Compound  Symmetry  Method  Magnetic moment per atom [Bohr magnetons per atom]
Ca$_2$ZrRuO$_6$  No. 225  SCAN  0.0
CaTiCl5  C2/c  DFT-LDA  0.1